Computed values

r²SCAN run on CsSnSe3 (P-1) (remark: without LO-TO splitting) finished: top zone-centre optical mode = 249 1/cm
MACE-MPA-0 (machine-learned potential) run on Ba2C2Te (C2/m) (remark: doubtful: it relaxed to a cell whose proportions differ from the given one's by over 8%) finished: lowest optical phonon frequency at Γ (imaginary shown as negative) = 57.68 1/cm